{"compound": "InGaPBi", "space_group": "Cm, No. 8", "method": "GGA-PBEsol", "heat of formation [eV per atom]": -0.05}
{"compound": "Cr₄GaSe₈", "space_group": "F4̄3m, No. 216", "method": "GGA-PBEsol", "heat of formation [eV per atom]": -0.52}
{"compound": "B3 lithium chloride", "method": "PET-OMAD-S (machine-learned potential)", "remark": "doubtful: it includes the strain energy of another functional's geometry", "heat of formation [eV per atom]": -1.85, "expt.": "LiCl (cubic, Fm-3m): formation enthalpy -408.8 kJ/mol (298 K)"}
{"compound": "KBe₂BO₃Cl₂", "space_group": "R32, No. 155", "method": "GGA-PBE", "heat of formation [eV per atom]": -2.36}